Crystal; Space group; System; Functional; Remark; Reciprocal of the direction-averaged inverse hole effective mass [mₑ]
Li₂BiNbO₆; R3; -1% biaxial strain in the (10-10) plane; DFT (PBE); doubtful; 2.568